Q: What does DFT (r2SCAN) give for a SrSiN2(100) slab [P21/c] (Sr-terminated, with 2 N beneath, from the bulk band edges)?
A: The VBM depth below vacuum is 2.21 eV.

Q: What does hybrid DFT (HSE06) give for the (100) surface of ZnTa2N4 [Fd-3m] (ending in half a plane of Zn over 2 N, from the bulk band edges)?
A: The CBM depth below vacuum is 4.65 eV.

Task: estimate the DFT (r2SCAN) result for a Tm6ReO12(0001) slab [R-3] (terminated by 3 O, with 3 O and 3 Tm beneath).
Answer: outward shift δz of outer O atoms with respect to mid-slab -0.06 angstrom

Task: estimate the DFT (r2SCAN) result for hexagonal perovskite Ba3LaRu2O9.
Answer: calculated minimum direct band gap 0.68 eV

Task: estimate the r2SCAN with HSE06 band edges result for interstitial Sr in α-SrSiO3 [C2/c] (in the growth that favours it most) (remark: further charges may be stable).
Answer: defect formation energy at the valence band maximum (q = +2) -6.38 eV

Q: What does r2SCAN+rVV10 with HSE06 band edges give for a Se-on-Hg antisite (Se(Hg)) in ordered Mg0.25Hg0.75Se [P-43m]?
A: The ZPL energy for electron capture by the +1 charge state is 0.41 eV, the d_FC (electron capture, initial charge state +1) is 0.56 eV, the mean phonon energy E_ph for capture of an electron by the +1 charge state is 18 meV and the configuration-coordinate crossing-point barrier for electron capture by the +1 charge state is 0.01 eV.

Q: What does DFT (r2SCAN) give for DyCuAs2 [P4/nmm]?
A: The Cu–As nearest-neighbor distance is 2.49 angstrom, the closest As–As contact distance is 2.74 angstrom and the Dy–As nearest-neighbor distance is 2.93 angstrom.

Task: estimate the DFT (r2SCAN) result for a neutral O monovacancy (V(O)) in tetragonal BaTiO3 [P4mm] (1b site (0.5, 0.5, 0.04), under O-rich conditions).
Answer: defect formation energy without geometry optimisation 6.46 eV and change in total magnetization 0.0 Bohr magnetons